DFT results

Crystal; Symmetry; System; Functional; Remark; Result
Ge2Bi2STe4; R3m, no. 160; neutral vacancy on the Te sublattice (next to 3 Ge), 36-atom cell, from the pure elements; r²SCAN+rVV10; -; formation energy 2.70 eV
PdCrP; -; thin (10-10)-oriented layer, about 11 Å thick, with W for the outermost Cr; v2-sregTM; -; "density of states within about 0.2 eV of the Fermi level 0.541 states/eV per atom; spin polarisation near the Fermi level 16.95 %; largest spin moment on one atom 3.063 μB"
Ir2PdGa3; P4/mmm; (101) surface, 5.6 Å film; r²SCAN+SOC; -; calculated band gap 0.00 eV
V2NiS4(001); C2/m, no. 12; 5.2 Å film; PBEsol+DMFT; -; "largest lasting moment of a d shell in the paramagnet 0.398 μB; largest instantaneous moment of a d shell 1.876 μB; mass enhancement of the quasiparticles 1.469"
NbTa4Te4; I4/m, no. 87; -; DFT (LDA); -; density of states within about 0.4 eV of the Fermi level 0.599 states/eV per atom
NiIrSi4; R-3m, no. 166; -; DFT-r2SCAN; -; density of states within about 0.2 eV of the Fermi level 0.184 states/eV per atom
BiIn3Te4(100); I4/mmm, no. 139; 6.2 Å film; DFT (LDA); doubtful; density of states within about 0.2 eV of the Fermi level 0.414 states/eV per atom
CaHf2Ir2; I4/mmm; Sc substituting for Hf, 1 in 10; r²SCAN+SOC; -; substitution energy 0.10 eV
Sc5Al3; P4/mmm; -; DFT-PBEsol; -; "elastic constant C33 97.71 GPa; elastic constant C44 79.79 GPa; Poisson's ratio (Hill average) 0.237; longitudinal speed of sound in a polycrystal 6.587 km/s; transverse speed of sound in a polycrystal 3.865 km/s; elastic Debye temperature 468.6 K"
AlGa3P3Sb; Pmm2, no. 25; neutral Ga antisite on the Sb site, 32-atom cell; DFT-r2SCAN; doubtful: the moment doesn't fit the electron count, so bands are partly filled on this k-mesh; "net spin moment of the cell 0.667 μB; largest spin moment on one atom 0.081 μB"
Ga4NAs2Sb; I-4, no. 82; C substitutional on N, 1 in 4; SevenNet-0+D3(BJ) (machine-learned potential); -; substitution energy 1.12 eV
Ti6Ge2Si; P31m, no. 157; As substitutional on Si, 1 in 6; DFT-r2SCAN; -; density of states within about 0.4 eV of the Fermi level 0.607 states/eV per atom